Crystal; Space group; System; Method; Remark; Result
YSc4; I4/mmm; neutral vacancy on the yttrium sublattice (VY), 25-atom cell; vdW-DF3-opt1; doubtful: the result may owe much to the strain of another method's geometry; density of states within about 0.4 eV of the Fermi level 1.922 states/eV per atom
KAg2SbSe4; I-42m; -; HSE06 hybrid DFT; -; "theoretical widest gap near the Fermi level 0.955 eV; theoretical gap between filled and empty levels 0.825 eV"
Rh5Ge3; -; (100) film, about 14 Å thick, with Au for the outermost Rh; DFT (PBEsol); -; work function 4.68 eV
GaAl2P2Sb (100) surface; I-4m2; 4.0 Å film; HSE06 hybrid DFT; -; theoretical band gap 2.00 eV
wadsleyite (Mg2SiO4); -; niobium substituting for silicon (NbSi), 1 in 4; TASK; -; "net spin moment of the cell 0.998 μB; largest spin moment on one atom 0.770 μB"
MgHg3Se4; P-43m; bromine substituting for selenium (BrSe), 1 in 16; r2SCAN meta-GGA; -; substitution energy -0.15 eV
Sr2Pt4PdGa3; P-4m2; Cd substituting for Ga (8-fold site), 1 in 12; r2SCAN meta-GGA; -; density of states within about 0.4 eV of the Fermi level 0.393 states/eV per atom
Mg2Pd (100) surface; I4/mcm; 9.5 Å film; DFT-LDA; -; density of states within about 0.2 eV of the Fermi level 0.393 states/eV per atom
MgAg3Ga3; -; (10-11) surface slab, about 13 Å thick (on the ordered crystal's own axes); WC; -; work function 4.27 eV
Sc4GeO8 (110) surface; C2/m; 8.9 Å film; r2SCAN+D3(BJ); -; theoretical smallest direct gap 4.136 eV
Sn2NiF6; -; platinum substituting for nickel (PtNi) in a sheet, 1 in 4; HSE12; -; "theoretical widest gap near the Fermi level 4.221 eV; theoretical gap between filled and empty levels 4.221 eV; largest spin moment on one atom 1.811 μB"
Ti6IrBi; Pm-3; cobalt substituting for iridium (CoIr), 1 in 4; DFT (PBEsol); -; substitution energy 1.86 eV